Simulation summary

trigonal NbTi2Si2C5 [P3m1], Ge atom occupying a C lattice site (next to 3 Si and 1 Ti), 1 out of 15 | r2SCAN+rVV10 | D(E) averaged from about 0.4 eV below to about 0.4 eV above EF 0.296 states/eV per atom